## tetragonal CaSb₂O₄ (P4₂/mbc)
hybrid DFT (HSE06) results
calculated minimum direct energy gap: 3.61 eV
calculated electronic band gap Eg with SOC included: 3.58 eV

## monoclinic Cs₂Ni(CN)₄ (C2/m)
hybrid DFT (HSE06) results
calculated minimum direct energy gap: 5.05 eV